Relaxed structures from a DFT study of the aqueous cleavage of the Zr-O bond of Zr(OH)3-OZr(OH)3 (a cluster model of ZrO2) by acid hydrolysis with H3O⁺; 2 further explicit waters, hydrolysis

They can include metastable forms and fragments. Learned potentials proposed many of the starting structures.

The reactants' complex (13 H, 10 O and 2 Zr atoms, charge +1, singlet), relaxed in B3LYP-D4 in a continuum of water:
25
pbc="F F F"
O -0.902 -3.373 -0.034
Zr -0.681 -1.502 -0.691
O 1.343 -1.584 -0.993
O -1.325 -1.688 -2.558
O -0.407 0.663 -0.692
Zr 0.932 2.03 0.327
O 2.338 0.748 -0.801
O -0.725 -1.02 1.526
O 0.156 1.381 2.077
O -2.921 -0.96 -0.31
O 2.547 2.937 0.975
O -0.092 3.575 -0.384
H -0.841 -3.796 0.832
H 2.041 -0.231 -0.911
H -2.179 -1.625 -3.007
H 1.888 -2.354 -0.78
H -0.495 -1.696 2.182
H 0.585 1.552 2.929
H 3.276 0.76 -0.553
H -3.6 -1.366 -0.873
H -3.264 -0.987 0.598
H -1.043 1.12 -1.266
H 3.497 3.079 1.061
H 0.264 4.467 -0.509
H -0.391 -0.13 1.855

The products' complex (13 H, 10 O and 2 Zr atoms, charge +1, singlet), relaxed in B3LYP-D4 in a continuum of water:
25
pbc="F F F"
O -1.286 -2.212 -2.585
Zr -1.372 -1.617 -0.677
O -1.324 -0.393 1.238
O -3.34 -1.314 -0.531
O -0.867 0.405 -1.579
Zr 1.62 1.921 0.801
O 0.056 2.523 -0.293
O 0.869 -1.608 -0.297
O 2.805 3.324 1.379
O -1.269 -3.413 0.195
O 0.769 0.858 2.267
O 2.46 0.51 -0.345
H -1.305 -1.68 -3.392
H -0.115 3.396 -0.676
H -3.867 -0.934 0.186
H -0.531 0.042 1.669
H 1.494 -0.828 -0.359
H 3.415 4.012 1.667
H -0.56 1.231 -1.1
H -0.504 -3.971 0.39
H -2.099 0.14 1.469
H -0.471 0.428 -2.463
H 0.81 0.991 3.225
H 3.393 0.385 -0.572
H 1.221 -2.199 0.386
